tantalum monocarbide (TaC) (Fm3̄m, No. 225), fluorine trapped by the tantalum vacancy, 5 Ta and 7 C around the F atom, C of the host moved out of lattice position | RPBE on rescaled r2SCAN geometries (remark: not checked against measurements) | Eb of interstitial F to the vacancy (no ZPE, Eb > 0 for attraction) 3.03 eV | vacancy trap binding energy for the fluorine interstitial (attraction positive, r2SCAN ZPVE included) 3.05 eV